Simulation summary

[r2SCAN+rVV10] amorphous SiO2 with 4.1 OH per nm², band of the Si-O stretch of OH bonded to Mo and Si (one mode per cell) at the reacting site before the step O-H* + O-MoCl4* → (O)2MoCl3* + HCl (earlier: MoCl5 binds at O-H and loses Cl as HCl), 1.5 nm² cell (remark: not checked against measurements; one small patch, and a learned potential made the glass; less sure, as it couples to atoms that were held): out-of-plane IR intensity per cell = 74 km/mol